{"compound": "clean AlN(10-10) surface", "system": "etch step *AlCl2 + HCl(g) → *AlCl2-Cl + H (on 1 N) (HCl splitting its H-Cl bond; once the site has reacted with 2 HCl), 0.93 nm² cell", "method": "r2SCAN+rVV10", "remark": "the reference surface relaxed to a lower form; the saddle covers only a later part of the step; the site starts with other ligands than the equation's; so low a frequency is only rough", "lower bound on the transition state's imaginary frequency [cm-1]": 59}
{"compound": "hydroxylated α-quartz SiO2(0001) (9.7 geminal silanols/nm²)", "system": "etch step (*O)2SiF2 + CF4(g) → (*O)SiF3 + *OCF3 (CF4 breaking the Si-O back bond), 1.44 nm² cell", "method": "r2SCAN+rVV10", "remark": "so low a frequency is only rough", "lower bound on the transition state's imaginary frequency [cm-1]": 124}